First-principles data

r2SCAN+rVV10 run on fluorinated (110) surface of rutile SnO2 bearing 9.3 F atoms per nm², ligand transfer F* + Hhfac → hfac* + HF, which hands hfac to a top Sn atom (originally bonded to 5 O and 1 F), simulation cell with a 1.29 nm² cross-section parallel to the surface (remark: its electronic state is in doubt; sensitive to the slab's thickness) finished: bond length of the newly formed O–Sn bond in the product state = 2.00 Å